DFT results

| compound | symmetry | system | functional | D(E) averaged from about 0.4 eV below to about 0.4 eV above EF [states/eV per atom] |
|---|---|---|---|---|
| ScIr₂Ga₄ | R3̄m | Zn substitutional on Ga (10-fold site), site fraction 1/16 | DFT (r2SCAN) | 0.430 |
| TiNi₄Au | F4̄3m | neutral vacancy on the Ni sublattice, 24-atom simulation cell | r2SCAN+rVV10 | 0.808 |
| Si₁₁C₃ | Cm | Sn substitutional on Si (site 7 of 11), site fraction 1/33 | r2SCAN+SOC | 0.136 |
| Y₆Ge₂Se₃S | P1̄ | neutral vacancy on the Y sublattice (next to 3 Ge and 3 Se), 36-atom simulation cell | r2SCAN-L | 0.259 |